First-principles data

PBEsol+U, on the crystal relaxed again in that, with a U of 3.5 eV on Fe and 6.2 eV on Ni predicts that inverse spinel nickel ferrite (Imma) (remark: the highest polar mode's) has a TO phonon at Γ of 662 cm⁻¹.
SCAN gives CsCl-type cesium iodide (Pm-3m) a TO phonon at Γ of 59.0 cm⁻¹. In experiments on it, the zone-centre TO phonon is 61.3 cm⁻¹ (infrared absorption maximum).
RPBE gives zircon-type yttrium orthovanadate (remark: the highest polar mode's) a TO phonon at Γ of 769 cm⁻¹.
B3LYP gives wolframite-type nickel tungstate (remark: the highest polar mode's) a TO phonon at Γ of 856 cm⁻¹.
PBE+D3 predicts that chalcopyrite AgGaS2 (I-42d) (remark: the highest polar mode's) has a TO phonon at Γ of 356 cm⁻¹.
PBE0 gives α-molybdenum trioxide (remark: it relaxed far from the starting structure; the highest polar mode's) a TO phonon at Γ of 1104 cm⁻¹.
optB88-vdW predicts that zinc-blende gallium antimonide has a TO phonon at Γ of 210 cm⁻¹. As measured, GaSb (F-43m) has a zone-centre TO phonon of 225 cm⁻¹ (zincblende, 298 K).
r2SCANh gives alpha-Sn (Fd-3m) a TO phonon at Γ of 195 cm⁻¹ and a LO phonon at Γ of 195 cm⁻¹. In experiments on it, the zone-centre TO phonon is 196 cm⁻¹ (α (diamond structure), 298 K, degenerate with LO) and the zone-centre LO phonon is 200 cm⁻¹ (298 K, semiconducting form).
revPBE+D3 predicts that brucite Mg(OH)2 (P-3m1) (remark: the highest polar mode's) has a TO phonon at Γ of 3745 cm⁻¹.
B3LYP gives wurtzite beryllium oxide (remark: the highest polar mode's) a TO phonon at Γ of 719 cm⁻¹. In the lab, it shows a zone-centre TO phonon of 678 cm⁻¹ (wurtzite, A1, Raman spectroscopy).
RPBE gives zinc chromite (Fd-3m) (remark: the highest polar mode's) a TO phonon at Γ of 550 cm⁻¹.
revPBE+D3 predicts that xenotime terbium phosphate (remark: the highest polar mode's) has a TO phonon at Γ of 1024 cm⁻¹.
rev-vdW-DF2 predicts that CdO (Fm-3m) has a TO phonon at Γ of 250 cm⁻¹. Measurements on CdO (Fm-3m) find a zone-centre TO phonon of 270 cm⁻¹ (cubic).
revPBE gives 1T-platinum disulfide (P-3m1) (remark: it relaxed far from the starting structure; the highest polar mode's) a TO phonon at Γ of 314 cm⁻¹.
OFR2 predicts that γ-copper(I) bromide has a TO phonon at Γ of 146 cm⁻¹. As measured, it has a zone-centre TO phonon of 133 cm⁻¹ (zincblende, single crystal, Raman scattering).
HSEsol gives Na2Ti3O7 (P21/m) (remark: the highest polar mode's) a TO phonon at Γ of 947 cm⁻¹.
PBE+D3 gives rock-salt europium selenide a TO phonon at Γ of 148 cm⁻¹. When it is measured, the zone-centre TO phonon is 127 cm⁻¹ (face centered cubic).
LDA predicts that scheelite calcium tungstate (remark: the highest polar mode's) has a TO phonon at Γ of 792 cm⁻¹.
vdW-DF-cx predicts that c-boron phosphide has a TO phonon at Γ of 804 cm⁻¹. Measurements on it find a zone-centre TO phonon of 823 cm⁻¹ (sphalerite).
LAK gives zinc-blende boron arsenide a TO phonon at Γ of 701 cm⁻¹. Measurements on BAs (F-43m) find a zone-centre TO phonon of 695 cm⁻¹ (zinc blende, Raman scattering).
HSE06+D3 predicts that scheelite-type strontium molybdate (I41/a) (remark: the highest polar mode's) has a TO phonon at Γ of 835 cm⁻¹.
r2SCAN+U+rVV10 gives double perovskite cesium sodium iron chloride (remark: the highest polar mode's) a TO phonon at Γ of 265 cm⁻¹.
PBE0 gives ruthenium dioxide (P42/mnm) (remark: the highest polar mode's) a TO phonon at Γ of 641 cm⁻¹.
r2SCAN+rVV10 gives perovskite potassium tantalate (remark: the highest polar mode's) a TO phonon at Γ of 541 cm⁻¹.
BLYP gives tetragonal sodium thiophosphate (remark: the highest polar mode's) a TO phonon at Γ of 512 cm⁻¹.
r2SCAN0 gives B2 thallium chloride a TO phonon at Γ of 43.2 cm⁻¹. When TlCl (Pm-3m) is measured, the zone-centre TO phonon is 63.7 cm⁻¹ (CsCl type).
vdW-DF3-opt2 gives cubic cobalt(II) oxide (Fm-3m) (remark: the mean of the levels into which its lower symmetry splits it) a TO phonon at Γ of 362 cm⁻¹. As measured, CoO (Fm-3m) has a zone-centre TO phonon of 347 cm⁻¹ (rock-salt, neutron scattering).
rev-vdW-DF2 gives ZnTe (F-43m) a TO phonon at Γ of 173 cm⁻¹. In the lab, it shows a zone-centre TO phonon of 177 cm⁻¹ (zincblende, bulk sample).
optB88-vdW gives zinc-blende AlAs (F-43m) a TO phonon at Γ of 348 cm⁻¹. Experiment gives AlAs (F-43m) a zone-centre TO phonon of 363 cm⁻¹.
r2SCAN+D4 gives alpha-copper gallium oxide (remark: the highest polar mode's) a TO phonon at Γ of 630 cm⁻¹.
AM05 gives rock-salt nickel oxide a TO phonon at Γ of 348 cm⁻¹. When NiO (Fm-3m) is measured, the zone-centre TO phonon is 400 cm⁻¹ (298 K, green NiO, infrared).
LDA predicts that CsCl-type cesium bromide has a TO phonon at Γ of 81.6 cm⁻¹. In experiments on CsBr (Pm-3m), the zone-centre TO phonon is 73 cm⁻¹ (CsCl type, infrared reflectivity oscillator fit).